Simulation summary

1. Al<sub>4</sub>SSe<sub>2</sub>Te [P3m1, #156]: r2SCAN+D3(BJ) average volume per atom 25.5 Å^3/atom
2. Al<sub>3</sub>Au<sub>2</sub>Co<sub>2</sub>In<sub>3</sub> [Pm, #6], biaxially strained by -1.2% in the (001) plane: r2SCAN (remark: doubtful) density of states N(E) averaged over approximately E<sub>F</sub> ± 0.2 eV 0.328 states/eV per atom
3. C<sub>6</sub>Hf<sub>5</sub>Nb [C2/m, #12], (001)-plane biaxial strain: +2.4%, cell clamped out of plane: PET-OMAD-S (machine-learned potential) strain energy E<sub>s</sub> 22.65 meV atom⁻¹, average in-plane stress (σ<sub>xx</sub> + σ<sub>yy</sub>)/2 (tensile > 0) 12.22 GPa
4. BN [Fmm2], +4.5% biaxial strain in the (010) plane, other dimensions held: rev-vdW-DF2 computed energy gap 3.10 eV [observed: unstrained BN (hexagonal, P63/mmc): band gap 5.96 eV]
5. Ba<sub>2</sub>O<sub>9</sub>PbZr<sub>3</sub> [P4/mmm, #123]: PBEsol average volume per atom 14.5 Å^3/atom
6. MoNb<sub>3</sub>W<sub>2</sub> [P3m1, #156], under uniaxial strain of -0.8% in the [11-20] direction: PBE unit-cell parameter a 4.568 Å, c-axis length 5.627 Å, ρ 12.19 g/cc, average nearest-neighbor distance 2.781 Å, minimum first-shell distance around W 2.775 Å, longest W bond length in the first coordination shell 2.836 Å
7. BaSrF2Cl2 [Imma]: r2SCAN average volume per atom 21.7 Å^3/atom
8. FeNaO<sub>2</sub> [C2/m, #12]: PBEsol highest spin magnetic moment among all atomic sites 3.631 μB [observed: FeNaO2 (β, Pna21): ordered moment 4.2 μB (for Fe, 290 K)]
9. MoSi2-type Al<sub>2</sub>Fe [I4/mmm, #139]: PBEsol elastic stiffness c44 172.8 GPa, ν (Hill average) 0.203, longitudinal sound velocity v<sub>l</sub> (polycrystalline) 7.992 km s⁻¹, transverse acoustic velocity v<sub>T</sub> in polycrystalline form 4.881 km s⁻¹, θ<sub>D</sub>^el 691.9 K
10. O<sub>6</sub>ReW [P4/mmm, #123], 6 GPa: revTPSS total DOS at the Fermi energy 0.160 states/eV per atom
11. C<sub>2</sub>HfSi [P3m1, #156]: PBE0@PBE computed energy gap 2.44 eV
12. AlO<sub>4</sub>V<sub>2</sub> [I4<sub>1</sub>/amd, #141], biaxially strained by -1.5% in the (001) plane: PBE (remark: doubtful) density of states N(E) averaged over approximately E<sub>F</sub> ± 0.4 eV 0.346 states/eV per atom
13. CoRu [C2/m, #12]: SCAN net magnetization 0.86 Bohr magnetons per atom
14. LiIn [Pm-3m]: r2SCAN (remark: without LO-TO splitting) highest Γ-point phonon frequency 301 1/cm
15. CrF<sub>3</sub>KO [Pbam, #55]: r2SCAN net magnetization 0.00 Bohr magnetons per atom
16. chalcopyrite BeN<sub>2</sub>Si, under uniaxial strain of -1.2% in the [001] direction: PBEsol strain energy E<sub>s</sub> 1.174 meV atom⁻¹, uniaxial tensile stress (negative in compression) -3.545 GPa